DFT results

1. YAl₃O₆ (No. 146), ε_[0001] = +2.25%, uniaxial: r²SCAN+D3(BJ) static dielectric constant κ 13.3
2. Al₃Ga₅C₂O₈ (No. 1): DFT-PBEsol static dielectric constant κ 7.2